Computed values

| compound | symmetry | system | method | remark | lowest ω_opt(Γ) (< 0 if imaginary) [cm-1] |
|---|---|---|---|---|---|
| RhCuIn3 | I4mm, no. 107 | - | PET-OMat-S (machine-learned potential) | - | 17.51 |
| C6H4BrNO | P2_1, no. 4 | - | rVV10 | - | 31.80 |
| Fe4Co3 | I4/mmm, no. 139 | - | MEAM (force field) | - | 137.3 |
| Cd3Zn8 | C2/m, no. 12 | - | r2SCAN | doubtful: it relaxed to a cell whose proportions differ from the given one's by over 8% | 28.88 |
| TiNiAgAl | F-43m, no. 216 | - | HSE06 | - | 163.2 |
| YLuBi2 | P4/mmm, no. 123 | - | r2SCAN | - | 46.65 |
| Nb3W2Mo4 | P-3m1, no. 164 | - | MACE-MPA-0 (machine-learned potential) | - | 116.3 |
| xenon | P6_3/mmc, no. 194 | at a pressure of 1.5 GPa | PET-OMat-S+D3(BJ) (machine-learned potential) | - | 25.73 |
| Zr6CuZn | Pm-3, no. 200 | - | PET-OMat-S (machine-learned potential) | - | 94.12 |
| Sn3Hf3C4Ge2 | Pmm2 | - | SevenNet-0 (machine-learned potential) | doubtful: it relaxed to a cell whose proportions differ from the given one's by over 8% | 17.70 |
| TaS2 | - | sheet | r2SCAN | - | 218.9 |
| Mg4Zn2S3Te3 | P3m1, no. 156 | - | PET-OMat-S+D3(BJ) (machine-learned potential) | - | 19.37 |